Calculated properties

When B on Si's site next to S on O's site in alpha-quartz SiO2 [P3221] (charge 0, spin 1/2, about C1 symmetry, nucleus: O with 1 B at 1.37 Å and 1 Si at 1.60 Å, 2.96 Å from the atom with the most spin) is calculated with DFT-HSE06, the ¹⁷O Fermi contact term is -3.98 MHz, the uniaxial hyperfine constant b of the oxygen-17 nucleus (A∥ = a + 2b) is -3.80 MHz, the ¹⁷O NQCC is -6.40 MHz, the EFG asymmetry parameter η is 0.50, the spin-up minus spin-down electron count in the atom's Voronoi cell is 0.024 electrons and the s-orbital spin population in the atom's PAW sphere is 0.001 electrons.